Simulation summary

crystal & case & theory & remark & result \\
\hline
amorphous In-Ga-Zn oxide (In:Ga:Zn = 2:3:1) & In atom (with a share of the trapped electrons; neighbours O at 2.12, 2.14, 2.16 and 2.42 Å; nearest metal Ga at 2.80 Å; 2.63 Å from the defect) at interstitial H (charge -1; as a hydroxyl; nearest metals Zn at 2.4 Å, Zn at 2.5 Å, In at 2.6 Å, Ga at 2.9 Å and Ga at 3.3 Å) & r²SCAN & a learned potential made the glass; metals trap two of the electrons, and in HSE06 such forms are almost never as stable as charge +1; includes a lasting rearrangement of the glass & change in s-orbital occupation in the atomic sphere relative to the same atom in the defect-free structure 0.05 \\
adsorbed MoCl$_5$ on a bare monoclinic HfO$_2$ (001) surface & molecular adsorption, coverage 0.95 nm⁻² & rev-vdW-DF2//r2SCAN+rVV10 & not checked against measurements; the surface is metastable, as it has a lower form & E$_{slab}$+ads − E$_{slab}$ − E$_{ads}$,free -3.12 eV \\
the third transition state in the aqueous cleavage of the Si-Si bond of SiH-Si at a corner of a ten-atom cage cut from silicon and capped with H, as on a (111) face (a cluster model of silicon) by water (helped by H3PO4) & 3 further explicit waters, etchant at 1 mol/L, associative path; at this point: 2 H transfers & B3LYP-D4/C-PCM & - & Si–Si distance to the leaving group 4.128 Å; imag. freq. (abs. value) 632 cm-1 \\
H atom on the mixed Al/Rh-terminated RhAl(110) surface bearing 4.9 AlCl/nm² & supercell area of 1.01 nm² & optB88-vdW//rev-vdW-DF2 & the same calculation in rev-vdW-DF2 missed its lab check on clean surfaces & formation energy relative to H$_2$(g) -0.25 eV; adsorption energy penalty vs. the clean surface (positive = weaker binding) 0.18 eV \\